Co4AgRu5 (P4/mmm), keeping the Co4AgAl5 lattice by PBEsol+DMFT → largest lasting moment of a d shell in the paramagnet 0.913 μB, largest instantaneous moment of a d shell 1.653 μB, mass enhancement of the quasiparticles 2.034